Calculated properties

reaction Ru(acac)2(CO)2* → Ru(CH3C(O)CHC(CH2)O)(acac)(CO)2* + H* on Ru(0001) precovered with 1.3 acac per nm², 1.59 nm² cell, acac: acetylacetonate | harmonic transition-state theory on RPBE//rev-vdW-DF2 (remark: the barrier may be too high, as the path starts above the reactants' lowest state; any barrier to entering the layer is left out; may be too fast, as any rise to the separated fragments isn't counted) | base-10 logarithm of the reaction probability per incident gas molecule at 300 °C, if not blocked by the layer: -17.8
MoO2Br2* → MoOBr2* + O* on Mo(110) precovered with 5.3 H/nm², slab cell with a surface area of 1.12 nm² | harmonic transition-state theory on r²SCAN+rVV10//rev-vdW-DF2 (remark: the same calculation in rev-vdW-DF2 missed its lab check on clean surfaces' barriers; the barrier may be too high, as the path starts above the reactants' lowest state; may be too fast, as any rise to the separated fragments isn't counted) | base-10 logarithm of the reaction probability per incident gas molecule at 300 °C, if not blocked by the layer: 0.0